Crystal, Symmetry, Functional, Remark, Result
CrV2Tl3O6, C2/m, PBE+U, -, net spin moment 0.6 μB per atom
Zn5Au, Amm2, PET-MAD-S 1.6 (machine-learned potential), without LO-TO splitting, ω_max(Γ) 211 cm⁻¹